DFT (PBEsol) predicts that the screw dislocation with Burgers vector 1/2⟨111⟩ in cubic Ta (Im-3m) (b = 1/2⟨111⟩, line direction ⟨111⟩, dislocation dipole array with core separation 25 Å) (remark: not checked against measurements) has a minimum Voronoi atomic volume deviation from the bulk value in the core region of -0.3 % and a maximum change in atomic Voronoi volume relative to bulk at the dislocation core of 2.4 %.
r2SCAN meta-GGA gives the 90° Shockley partial in AlSb (F-43m) (Burgers vector 1/6⟨112⟩, line along ⟨110⟩, glide plane (111), core structure: glide set, with the single-period reconstruction, dipole array with cores 21 Å apart) (remark: not checked against measurements) a minimum relative change in atomic Voronoi volume at the Al core, relative to bulk of -5.5 % and an upper limit of the per-atom Voronoi volume change with respect to the perfect crystal, Al core of 5.7 %.